r2SCAN gives the (321) surface plane of Nb₄WSi₃ in I4/mcm, tetragonal a surface energy of 2.55 J m⁻².

r2SCAN+rVV10 gives the (11-20) surface of TiTa2 in P-3m1 a surface energy of 2.62 J m⁻².

r2SCAN gives the (111) surface plane of MnFe₂Co in F4̄3m, cubic a surface energy of 2.36 J m⁻².

r2SCAN gives the (331) surface of KBi2 in Fd-3m a surface energy of 0.23 J m⁻².

r2SCAN predicts that the (101) surface plane of NbCuGaAl in Pmmm, orthorhombic has a surface energy of 2.13 J m⁻².

PBEsol predicts that the (111) surface plane of Ac₂O₃ in C2/m, monoclinic has a surface energy of 0.78 J m⁻².

r2SCAN+U gives the (101̄4) surface plane of NiSnO₃ in R3c, rhombohedral (remark: may be polar) a surface energy of 1.90 J m⁻².

r2SCAN predicts that the (010) surface plane of Y₂CrO₅ in Pnma, orthorhombic has a surface energy of 1.11 J m⁻².